diffusion of F through the fcc Al lattice by r2SCAN meta-GGA (remark: this method missed its lab check) => diffusion barrier of the F_AlV_Al pair 1.01 eV, migration barrier of the interstitial F 0.57 eV